[DFT-r2SCAN] TiVO4 [I-4m2]: density of states within about 0.2 eV of the Fermi level = 0.528 states/eV per atom, spin polarisation near the Fermi level = 99.97 %, largest spin moment on one atom = 1.047 μB